| crystal | symmetry | system | functional | remark | top zone-centre optical mode [1/cm] |
|---|---|---|---|---|---|
| AcLaLi₄K₂As₄ | C2/m | under biaxial strain of -0.5% in the (001) plane | DFT (r2SCAN) | without LO-TO splitting | 385 |